DFT results

Compound; Symmetry; System; Method; Remark; CBM effective mass [m_e]; expt.
Ba5OSb2Se; P4/mmm; -; DFT-LDA; -; 0.25; -
MgGeO3; R3; R3 order with 88% unlike pairs; r2SCAN meta-GGA; -; 0.34; -
cubic perovskite barium titanium oxide; -; at 8 GPa; optB88-vdW; -; 0.55; BaTiO3 (P4mm): electron mass 6.5 m_e (n-type)
FeO8Sn2Ta; Immm; -; r2SCAN meta-GGA; "not the ground state; doubtful"; 4.31; -
Br4Cs2F2Pb; I4/mmm; -; PBEsol+D3; -; 0.37; -
C2H10BN; P21/c; at 1.5 GPa; rVV10; doubtful; 2.00; -
CdGeLi2Se3Te; Cm; -; TASK; doubtful; 0.37; -
AlAs2In; P3m1; -; DFT (PBEsol); -; 0.05; -
Cs3Na6SbAs2O12; I222; -; DFT (PBEsol); -; 0.49; -
Na2Nb2Se3Te; P3m1; -; DFT-LDA; -; 0.53; -
InAl2P3; C2/m; at 0.5 GPa; r2SCAN meta-GGA; doubtful; 0.24; -
Al7As4Sb3; R3; -; DFT-LDA; -; 0.35; -